PBEsol on HSE06 geometries run on c-indium oxide, Ga–Mo complex (GaIn–MoIn), charge +1, spin 1, on the In site with 6 O at a mean 2.18 Å and the In site with 6 O at a mean 2.19 Å, about C1 symmetry, nucleus: In with 6 O at 2.13 to 2.27 Å, 3.33 Å from the atom with the most spin (remark: not a gapped ground state in this method) finished: NQCC of ¹¹⁵In = -112 MHz, net spin within the atom's Voronoi cell = 0.008 electrons